Calculated properties

Ca₂O₄Sn (Pbam, No. 55), element: Sn / r2SCAN, calibrated / isomer shift δ(¹¹⁹Sn): 0.27 mm/s
BaO₄Sn₃ (P-62c, No. 190), element: Sn / r2SCAN, calibrated / isomer shift δ(¹¹⁹Sn): 2.47 mm/s